Computed values

With PBEsol, we obtain for the Gd(Y) defect (4-fold site) in Y₃Si₂ in No. 127 (1 in 18) a length of lattice vector a of 7.436 Å, a c-axis lattice parameter of 4.157 Å, an average distance from the impurity site to the 4 nearest atoms of 2.994 Å and an atomic volume change ΔΩ/Ω0 of 0.089 %.

With r2SCAN, we obtain for TaNb₅C₃ in No. 146 an average DOS within approximately ±0.4 eV of the Fermi level of 0.371 states/eV per atom.